Simulation summary

We ran r²SCAN on CuLi₃B₃O₇ in P1̄ and found that its theoretical band gap is 2.07 eV.